Calculated properties

Crystal & Space group & Functional & Remark & Formation energy [eV per atom] & lab value \\
\hline
orthorhombic Nb$_2$O$_5$ & Pmmn, No. 59 & LDA & doubtful: it includes the strain energy of another functional's geometry & -3.03 & Nb2O5 (phase not stated): formation enthalpy -455.2 kcal/mol (298 K, combustion calorimetry) \\
HfZr4C2N3 & R-3m & PBE & - & -1.47 & - \\
orthorhombic ReMo$_2$WTe$_8$ & Pmm2, No. 25 & LDA & - & -0.08 & - \\
trigonal GeIn$_2$Sb$_2$Te$_7$ & P3m1, No. 156 & r2SCAN+rVV10+SOC & - & -0.21 & - \\
hexagonal RuW & P$\bar{6}$m2, No. 187 & LDA & - & 0.09 & - \\
monoclinic Ge$_4$N$_4$SO & Cm, No. 8 & SevenNet-0+D3(BJ) (machine-learned potential) & - & -0.44 & - \\
trigonal In$_3$N$_2$Sb & P3m1, No. 156 & PET-OMat-S (machine-learned potential) & - & 0.11 & - \\
tetragonal Mo$_2$W$_3$ & I4/mmm, No. 139 & PET-OMAD-S (machine-learned potential) & - & 0.00 & - \\
PdAu2Sn2Sb & P-4m2 & LDA & - & -0.06 & - \\
Ta5Ge3 & P63/mcm & r2SCAN & - & -0.31 & - \\
orthorhombic SiSn & Amm2, No. 38 & PBE & - & 0.35 & - \\
trigonal Ta$_4$OSe$_7$ & P3m1, No. 156 & LDA & - & -1.00 & - \\